Simulation summary

compound  system  theory  remark  shift of the vacuum level by the adsorbate (relative to the adsorbate-free surface) [eV]
hydroxylated α-Al2O3(0001) surface with 15.3 bridging OH groups per nm²  intact adsorbed Hf(OMe)4, coverage 0.73 × 10¹⁴ cm⁻²  r²SCAN on r²SCAN+rVV10 geometries  -  0.79
clean monoclinic ZrO2(-111) slab  intact adsorbed acetylacetone (enol), coverage 0.75 × 10¹⁴ cm⁻²  r²SCAN on r²SCAN+rVV10 geometries  at best metastable, as a reacted form is lower  -0.21